IrPt$_2$Zn [P4/mmm] was studied in optB88-vdW (remark: without LO-TO splitting), where its top optical phonon equals 206 cm⁻¹.